r2SCAN gives magnesium at the Σ3 (111)[1$\bar{1}$0] symmetric tilt grain boundary in fcc aluminum (replacing aluminum 2.3 Å from the grain-boundary plane, one solute atom for every 0.83 nm²) (remark: this method missed its lab check) an E$_{seg}$ relative to a substitutional site in bulk Al (negative if bound) of -0.03 eV.